Task: estimate the LAK result for TaRu in P4/mmm.
Answer: DOS near E<sub>F</sub> (about ±0.2 eV) 0.898 states/eV per atom and average band velocity magnitude at E<sub>F</sub> 4.975 10⁵ m/s

Task: estimate the r2SCAN meta-GGA result for Rb<sub>2</sub>NbBr<sub>2</sub>I<sub>4</sub> in C2/m (+1.5% uniaxial strain parallel to [100]).
Answer: DOS near E<sub>F</sub> (about ±0.2 eV) 1.028 states/eV per atom